Task: estimate the scalar-relativistic MP2 result for an isolated pair of neutral Rb and Mo atoms (lowest electronic state found, relative to the separate atoms) (remark: not checked against measurements; less sure, as one determinant describes the pair poorly).
Answer: interatomic potential at 2.2 Å 2.295 eV, interatomic potential at 2.4 Å 1.178 eV, interatomic potential at 2.6 Å 0.482 eV, interatomic potential at 2.8 Å 0.045 eV and interatomic potential at 3 Å -0.218 eV

Task: estimate the scalar-relativistic ωB97M-V result for an isolated N⁰–Pb⁰ atom pair (lowest electronic state found, relative to the separate atoms) (remark: not checked against measurements).
Answer: interatomic potential at 0.2 Å 9044.8 eV, interatomic potential at 0.25 Å 5635.2 eV, interatomic potential at 0.3 Å 3669.8 eV, interatomic potential at 0.35 Å 2478.6 eV, interatomic potential at 0.4 Å 1739.4 eV and interatomic potential at 0.45 Å 1257.3 eV

Task: estimate the scalar-relativistic ωB97M-V result for an isolated Cr⁰–Fe⁰ atom pair (lowest electronic state found, relative to the separate atoms) (remark: not checked against measurements).
Answer: interatomic potential at 1.8 Å 1.085 eV and interatomic potential at 2 Å 0.085 eV

Q: What does scalar-relativistic CCSD(T) give for an isolated Sb⁰–W⁰ atom pair (lowest electronic state found, relative to the separate atoms) (remark: not checked against measurements; lacks spin-orbit coupling, which matters here)?
A: The interatomic potential at 1.1 Å is 189.5 eV, the interatomic potential at 1.2 Å is 124.7 eV, the interatomic potential at 1.3 Å is 82.38 eV, the interatomic potential at 1.4 Å is 54.51 eV, the interatomic potential at 1.5 Å is 35.82 eV and the interatomic potential at 1.6 Å is 22.73 eV.